Compound, Space group, Case, Functional, Remark, Result
cubic RuAl, Pm3̄m, "(110)[001] shear superimposed on a constant hydrostatic tensile stress of 2 GPa, other stress components relaxed, stress and strain relative to the hydrostatic state", r2SCAN, "run without spin, though a magnetic state lies lower at the highest stress", stiffness of the softest long-wavelength acoustic wave (at 14% shear strain) 55.7 GPa; stiffness of the softest long-wavelength acoustic wave (at 17.5% shear strain) 37.6 GPa
cubic W, Im3̄m, "stretched along [211], otherwise unconstrained", r2SCAN, -, stiffness of the softest long-wavelength acoustic wave (at 15% tensile strain) 22.6 GPa
Rh, Fm-3m, "in compression along [111], other stresses relaxed", r2SCAN, "run without spin, though a magnetic state lies lower at the highest stress", stiffness of the softest long-wavelength acoustic wave (at 8% compressive strain) 86.8 GPa; stiffness of the softest long-wavelength acoustic wave (at 10% compressive strain) 58.9 GPa
C, Fd-3m, "under a constant hydrostatic tension of 2 GPa, in tension along [100], other stresses relaxed, stress and strain counted from the hydrostatic state", r2SCAN, -, stiffness of the softest long-wavelength acoustic wave (at 30% tensile strain) 18.7 GPa
tetragonal WSi₂, I4/mmm, "C11b phase, sheared on the (110) plane in the [11̄1] direction at a fixed hydrostatic pressure of −2 GPa, remaining stresses relaxed, stress and strain measured from the hydrostatically loaded crystal", r2SCAN, -, stiffness of the softest long-wavelength acoustic wave (at 21% shear strain) 35.5 GPa
cubic Si, Fd3̄m, "relaxed [111] tensile loading at a fixed hydrostatic pressure of 4 GPa, with the pressurized crystal as the stress and strain reference", r2SCAN, -, stiffness of the softest long-wavelength acoustic wave (at 17.5% tensile strain) 27.4 GPa
cubic Ru, Fm3̄m, "stretched along [100], otherwise unconstrained", r2SCAN, -, stiffness of the softest long-wavelength acoustic wave (at 5% tensile strain) 122.6 GPa
cubic Ir, Fm3̄m, [100] compression with full transverse and shear relaxation, r2SCAN, -, stiffness of the softest long-wavelength acoustic wave (at 8% compressive strain) 142.7 GPa